Computed values

zinc-blende BeSe, temperature: 300, mass of: Be, mass: 22.2 by Boltzmann equation in r²SCAN, with Be's mass set to 22.2 => average lattice thermal conductivity at room temperature (BTE, r2SCAN) with the atomic mass of one element changed 67.32 W/mK, largest eigenvalue of κ_lat (r2SCAN, phonon BTE, T = 300 K, one element's mass altered) 67.32 W/mK, κ_lat along the lowest-conductivity axis (T = 300 K, BTE, r²SCAN, mass of one atomic species changed) 67.32 W/mK, ratio of maximum to minimum directional lattice thermal conductivity at room temperature from the Boltzmann transport equation with r2SCAN and an altered atomic mass for one element 1.00, mean phonon thermal conductivity of the isotopically pure crystal at room temperature from the Boltzmann transport equation in r2SCAN, with the mass of one element altered 79.72 W/mK, mean relative phonon linewidth at room temperature (BTE, r2SCAN, one element's mass changed) 0.37 %
MgSb2 in I4122, temperature: 300, mass of: Mg, mass: 112.4 by Boltzmann equation in r²SCAN+rVV10, with Mg's mass set to 112.4 => average lattice thermal conductivity at room temperature (BTE, r2SCAN) with the atomic mass of one element changed 2.11 W/mK, largest eigenvalue of κ_lat (r2SCAN, phonon BTE, T = 300 K, one element's mass altered) 2.74 W/mK, κ_lat along the lowest-conductivity axis (T = 300 K, BTE, r²SCAN, mass of one atomic species changed) 1.79 W/mK, ratio of maximum to minimum directional lattice thermal conductivity at room temperature from the Boltzmann transport equation with r2SCAN and an altered atomic mass for one element 1.53, mean phonon thermal conductivity of the isotopically pure crystal at room temperature from the Boltzmann transport equation in r2SCAN, with the mass of one element altered 2.13 W/mK, mean relative phonon linewidth at room temperature (BTE, r2SCAN, one element's mass changed) 1.63 %
HfZrO4 in I-4m2, temperature: 300, mass of: Hf, mass: 91.2 by Boltzmann equation in r²SCAN, with Hf's mass set to 91.2 => average lattice thermal conductivity at room temperature (BTE, r2SCAN) with the atomic mass of one element changed 12.94 W/mK, largest eigenvalue of κ_lat (r2SCAN, phonon BTE, T = 300 K, one element's mass altered) 15.50 W/mK, κ_lat along the lowest-conductivity axis (T = 300 K, BTE, r²SCAN, mass of one atomic species changed) 7.81 W/mK, ratio of maximum to minimum directional lattice thermal conductivity at room temperature from the Boltzmann transport equation with r2SCAN and an altered atomic mass for one element 1.98, mean phonon thermal conductivity of the isotopically pure crystal at room temperature from the Boltzmann transport equation in r2SCAN, with the mass of one element altered 13.01 W/mK, mean relative phonon linewidth at room temperature (BTE, r2SCAN, one element's mass changed) 1.94 %
h-BN-type MgO, temperature: 300, mass of: O, mass: 24.3 by Boltzmann equation in r²SCAN, with O's mass set to 24.3 => average lattice thermal conductivity at room temperature (BTE, r2SCAN) with the atomic mass of one element changed 91.47 W/mK, largest eigenvalue of κ_lat (r2SCAN, phonon BTE, T = 300 K, one element's mass altered) 146.09 W/mK, κ_lat along the lowest-conductivity axis (T = 300 K, BTE, r²SCAN, mass of one atomic species changed) 64.16 W/mK, ratio of maximum to minimum directional lattice thermal conductivity at room temperature from the Boltzmann transport equation with r2SCAN and an altered atomic mass for one element 2.28, mean phonon thermal conductivity of the isotopically pure crystal at room temperature from the Boltzmann transport equation in r2SCAN, with the mass of one element altered 99.34 W/mK, mean relative phonon linewidth at room temperature (BTE, r2SCAN, one element's mass changed) 0.58 %
ZnBe3Te4 in P-43m, temperature: 300, mass of: Zn, mass: 9.0 by Boltzmann equation in r²SCAN, with Zn's mass set to 9 => average lattice thermal conductivity at room temperature (BTE, r2SCAN) with the atomic mass of one element changed 39.39 W/mK, largest eigenvalue of κ_lat (r2SCAN, phonon BTE, T = 300 K, one element's mass altered) 39.39 W/mK, κ_lat along the lowest-conductivity axis (T = 300 K, BTE, r²SCAN, mass of one atomic species changed) 39.39 W/mK, ratio of maximum to minimum directional lattice thermal conductivity at room temperature from the Boltzmann transport equation with r2SCAN and an altered atomic mass for one element 1.00, mean phonon thermal conductivity of the isotopically pure crystal at room temperature from the Boltzmann transport equation in r2SCAN, with the mass of one element altered 53.40 W/mK, mean relative phonon linewidth at room temperature (BTE, r2SCAN, one element's mass changed) 0.40 %
BeGaBO4 in I-4, temperature: 300, mass of: Ga, mass: 12.0 by Boltzmann equation in r²SCAN, with Ga's mass set to 12 => average lattice thermal conductivity at room temperature (BTE, r2SCAN) with the atomic mass of one element changed 83.09 W/mK, largest eigenvalue of κ_lat (r2SCAN, phonon BTE, T = 300 K, one element's mass altered) 83.70 W/mK, κ_lat along the lowest-conductivity axis (T = 300 K, BTE, r²SCAN, mass of one atomic species changed) 81.86 W/mK, ratio of maximum to minimum directional lattice thermal conductivity at room temperature from the Boltzmann transport equation with r2SCAN and an altered atomic mass for one element 1.02, mean phonon thermal conductivity of the isotopically pure crystal at room temperature from the Boltzmann transport equation in r2SCAN, with the mass of one element altered 84.01 W/mK, mean relative phonon linewidth at room temperature (BTE, r2SCAN, one element's mass changed) 0.42 %
ZnIn2SnN4 in Pmn21, temperature: 300, grain: 20, mass of: Zn, mass: 115.0 by Boltzmann equation in r²SCAN+rVV10, with Zn's mass set to 115 => average lattice thermal conductivity at room temperature (BTE, r2SCAN) with the atomic mass of one element changed 42.65 W/mK, largest eigenvalue of κ_lat (r2SCAN, phonon BTE, T = 300 K, one element's mass altered) 45.35 W/mK, κ_lat along the lowest-conductivity axis (T = 300 K, BTE, r²SCAN, mass of one atomic species changed) 39.78 W/mK, ratio of maximum to minimum directional lattice thermal conductivity at room temperature from the Boltzmann transport equation with r2SCAN and an altered atomic mass for one element 1.14, mean phonon thermal conductivity of the isotopically pure crystal at room temperature from the Boltzmann transport equation in r2SCAN, with the mass of one element altered 45.21 W/mK, mean relative phonon linewidth at room temperature (BTE, r2SCAN, one element's mass changed) 0.39 %
Cu2ZnSiSe2S2 in C2, temperature: 300, mass of: S, mass: 79.0 by Boltzmann equation in r²SCAN, with S's mass set to 79 => average lattice thermal conductivity at room temperature (BTE, r2SCAN) with the atomic mass of one element changed 5.47 W/mK, largest eigenvalue of κ_lat (r2SCAN, phonon BTE, T = 300 K, one element's mass altered) 5.62 W/mK, κ_lat along the lowest-conductivity axis (T = 300 K, BTE, r²SCAN, mass of one atomic species changed) 5.29 W/mK, ratio of maximum to minimum directional lattice thermal conductivity at room temperature from the Boltzmann transport equation with r2SCAN and an altered atomic mass for one element 1.06, mean phonon thermal conductivity of the isotopically pure crystal at room temperature from the Boltzmann transport equation in r2SCAN, with the mass of one element altered 5.52 W/mK, mean relative phonon linewidth at room temperature (BTE, r2SCAN, one element's mass changed) 2.15 %